Formula  System  Functional  Remark  Result
interstitial O near the interface of SiO2 on the polar faces of GaN  3.0 Å into the GaN from interface 1, the Ga face, (0001), of GaN against SiO2, bonded to 4 Ga at charge +2, bonded to 3 Ga + 1 N at charge 0  HSE06  one site in one model; includes a wider rearrangement of the stack; the defect moves or rebonds away from this site; this method missed its lab check  transition level above valence band of GaN (+2/+1) 1.37 eV; transition level below conduction band of GaN (+2/+1) 1.84 eV; transition level above valence band of amorphous SiO2 (+2/+1) 2.40 eV; transition level below conduction band of amorphous SiO2 (+2/+1) 5.07 eV; transition level above valence band of GaN (+1/0) 2.33 eV; transition level below conduction band of GaN (+1/0) 0.88 eV
Ga vacancy with added 2 H near the interface of pseudomorphic Al0.25Ga0.75N on GaN(0001)  4.2 Å into the Al0.25Ga0.75N from interface 1, the Ga face, (0001), of GaN against Al0.25Ga0.75N  HSE06  one site in one model; a broken-symmetry spin state; this method missed its lab check  transition level above valence band of GaN (+1/0) 0.61 eV
H-decorated V_O near the interface between Al$_2$O$_3$ and GaN(0001)  1.1 Å into the amorphous Al2O3 from interface 1, the Ga face, (0001), of GaN against Al2O3  TASK  one site in one model; one charge is only metastable; the passivant doesn't stay bonded at the defect; includes a wider rearrangement of the stack; the same calculation in HSE06 missed its lab check  transition level above valence band of GaN (+2/+1) -0.72 eV
vacant O site near the boundary between Al$_2$SiO$_5$ and GaN(0001)  3.3 Å into the amorphous Al2SiO5 from interface 1, the Ga face, (0001), of GaN against Al2SiO5, at a site bonded to 2 Al + 1 Si  TASK  one site in one model; includes a wider rearrangement of the stack; not converged with the cell's size; a lower structure may be missing; the same calculation in HSE06 missed its lab check  transition level above valence band of GaN (+2/0) 2.85 eV
an N vacancy with added 2 F near the interface of Si3N4 on the polar faces of GaN  1.4 Å into the GaN from interface 1, the Ga face, (0001), of GaN against Si3N4  HISS  one site in one model; the defect moves or rebonds away from this site; the same calculation in HSE06 missed its lab check  transition level above valence band of GaN (+1/-1) 3.57 eV
interstitial H near the interface of HfO2 on GaN(0001)  5.1 Å into the GaN from interface 2, the N face, (000-1), of GaN against HfO2, bonded to 1 N at charge +1, bonded to 3 Ga at charge -1  TASK  one site in one model; the same calculation in HSE06 missed its lab check  transition level above valence band of GaN (+1/-1) 2.56 eV